GeSi4C (Imm2), neutral Si vacancy (site 4 of 4), 30-atom cell / DFT (LDA) (remark: doubtful: the result may have an error that comes from the set-up or the analysis) / mean radial shift ⟨Δr⟩ of the defect's first neighbours (negative if inward) 0.437 Å
Al2PAs (R3m), neutral P-on-As antisite, under +4.5% of biaxial strain in the (0001) plane ({111} on the underlying cubic axes), 28-atom cell / DFT-PBEsol / mean radial shift ⟨Δr⟩ of the defect's first neighbours (negative if inward) -0.065 Å / maximum host-atom displacement 0.066 Å
L12-ordered AgCu₃, neutral copper vacancy (V_Cu), supercell of 32 atoms / DFT-r2SCAN / mean radial shift ⟨Δr⟩ of the defect's first neighbours (negative if inward) -0.013 Å / maximum host-atom displacement 0.124 Å
lead molybdenum oxide (#15), neutral oxygen vacancy (V_O), supercell of 24 atoms / DFT-PBEsol / mean radial shift ⟨Δr⟩ of the defect's first neighbours (negative if inward) 0.180 Å / maximum host-atom displacement 0.819 Å
W4S7Se (Pm), neutral S vacancy (site 1 of 7), 24-atom cell / PBE+D3(BJ) / mean radial shift ⟨Δr⟩ of the defect's first neighbours (negative if inward) -0.042 Å / maximum host-atom displacement 0.049 Å
Fe₆NiPt (#225), neutral iron-on-nickel antisite defect (Fe_Ni), supercell of 32 atoms / DFT-PBE / mean radial shift ⟨Δr⟩ of the defect's first neighbours (negative if inward) 0.020 Å / maximum host-atom displacement 0.020 Å
AsGa₃PSb (#44), neutral gallium vacancy (V_Ga) (next to 2 As and 2 P), supercell of 30 atoms / DFT-PBEsol / mean radial shift ⟨Δr⟩ of the defect's first neighbours (negative if inward) -0.212 Å / maximum host-atom displacement 0.324 Å
WMoSe2Te2 (P-6m2), neutral Te vacancy, 24-atom cell / rev-vdW-DF2 / mean radial shift ⟨Δr⟩ of the defect's first neighbours (negative if inward) -0.095 Å / maximum host-atom displacement 0.126 Å